Calculated properties

NiPtCoMn (Pmmm, #47) by DFT-PBEsol (remark: doubtful: it includes the strain energy of another functional's geometry) => energy of formation -0.12 eV per atom
Mg2NiCd2Zn (F222) by PET-OMat-S (machine-learned potential) => energy of formation -0.12 eV per atom
ordered Cu2Sb0.25As0.75 (Amm2, #38) by DFT (r2SCAN) => energy of formation 0.02 eV per atom
CuAgAl (Imma, #74) by PET-MAD-S 1.6 (machine-learned potential) => energy of formation 0.14 eV per atom
Mo6BC3 (Amm2, #38) by BLYP (remark: doubtful: it includes the strain energy of another functional's geometry) => energy of formation 0.15 eV per atom
GaLuO3 (C2/m, #12) by DFT-PBE => energy of formation -2.67 eV per atom
ordered InTe0.5S0.5 (Ima2, #46) by PET-OMat-S (machine-learned potential) => energy of formation -0.36 eV per atom
CdPb5Te6 (C2/m, #12) by LAK => energy of formation -0.48 eV per atom
CdAu2Pt2Ge (P-6m2, #187) by DFT-PBE => energy of formation -0.10 eV per atom
ZnMg6O7 (R-3m, #166) by PW91 => energy of formation -2.73 eV per atom
CrMo2Zr3N6 (P3m1, #156) by DFT (r2SCAN) (remark: not the ground state; doubtful: it includes the strain energy of another functional's geometry) => energy of formation -0.96 eV per atom
Hf2CaBaO6 (I-42m, #121) by DFT-PBE => energy of formation -3.35 eV per atom
ordered HfS0.5Se1.5 (Cm, #8) by DFT-PBE (remark: doubtful: it includes the strain energy of another functional's geometry) => energy of formation -1.47 eV per atom
Mn2VCr3O8 (C2/m) by PBE+U => energy of formation -2.35 eV per atom
MoNb5C3B3 (P3m1, #156) by DFT-PBEsol (remark: doubtful: it includes the strain energy of another functional's geometry) => energy of formation -0.48 eV per atom
CoV4B2Ge (I4/mcm, #140) by DFT-PBE => energy of formation -0.50 eV per atom
ZnIn2Se4 (I-4) by TPSS (remark: doubtful: it includes the strain energy of another functional's geometry) => energy of formation -0.59 eV per atom
Ni2PtFe3 (C2/m, #12) by DFT-PBE => energy of formation -0.13 eV per atom
ZnCuSe2 (R3m, #160) by DFT-PBEsol => energy of formation -0.36 eV per atom
VTi (Pm-3m, #221) by MS2 (remark: doubtful) => energy of formation 0.16 eV per atom
PbRu2SnO6 (P4/mmm) by DFT (r2SCAN) (remark: doubtful: it includes the strain energy of another functional's geometry) => energy of formation -1.02 eV per atom
RhNb (P4/mmm, #123) by AM05 => energy of formation -0.43 eV per atom
SnGe2Te3 (I4/mmm, #139) by DFT-PBE => energy of formation -0.12 eV per atom
Ga5Co2CrLa2 (Ibam, #72) by DFT-PBE => energy of formation -0.40 eV per atom